{"compound": "Y₆C₃TeS₂", "space_group": "C2/m", "method": "r²SCAN", "spectral reflectance R(λ) at 450 nm [%]": 30, "spectral reflectance R(λ) at 550 nm [%]": 33, "spectral reflectance R(λ) at 633 nm [%]": 33, "spectral reflectance R(λ) at 650 nm [%]": 34}
{"compound": "RbCr₃S₃", "space_group": "P6₃/m", "method": "r²SCAN", "Cr NQCC (absolute value) [MHz]": 9.48, "highest nuclear quadrupole resonance frequency of chromium [MHz]": 5.22, "zz component of the S electric-field-gradient tensor in its principal axis system [×10²¹ V/m²]": -2.16, "electric field gradient asymmetry η at the sulfur nucleus": 0.23, "S NQCC (absolute value) [MHz]": 3.63, "highest nuclear quadrupole resonance frequency of sulfur [MHz]": 1.83}
{"compound": "Co₃MnO₈", "space_group": "P6₃mc", "method": "r2SCAN+U", "formation energy per atom [eV atom⁻¹]": -1.1}
{"compound": "Y₃Au₄Si₂", "space_group": "C2/m", "method": "r²SCAN", "real part of the dielectric function at 633 nm": -5.2, "ε_2 at 633 nm": 15}
{"compound": "V₃Mn₈In", "space_group": "P3m1", "method": "r²SCAN", "Fermi-level DOS projected onto V 3d orbitals (per eV per V atom)": 1.00, "Fermi-level DOS projected onto Mn 3d orbitals (per eV per Mn atom)": 0.53, "Fermi-level DOS projected onto In 5s orbitals (per eV per In atom)": 0.029, "Fermi-level DOS projected onto In 5p orbitals (per eV per In atom)": 0.24}
{"compound": "SrZnNi(PO₄)₂", "space_group": "P-1", "method": "r2SCAN+U", "mean atomic volume [Å³/atom]": 12}
{"compound": "La₂PtSn₃", "space_group": "Cm", "method": "r²SCAN", "Bader partial charge averaged over La sites [e]": 1.39, "Bader partial charge averaged over Pt sites [e]": -1.51, "Bader partial charge averaged over Sn sites [e]": -0.43}
{"compound": "SrCuAuSi₂", "space_group": "I-4m2", "method": "r²SCAN", "DOS at E_F with SOC [per eV per atom]": 0.30}